Computed values

When Rb₃NaAuICl₂ (space group No. 6) is calculated with vdW-DF-cx, the formation energy is -1.57 eV/atom.